Computed values

* Sb3S2 [No. 139]: rVV10 min. optical phonon freq. at Γ (imag. as negative) -99.36 cm⁻¹
* CrIr2Ge [No. 225]: DFT (PBEsol) min. optical phonon freq. at Γ (imag. as negative) 103.3 cm⁻¹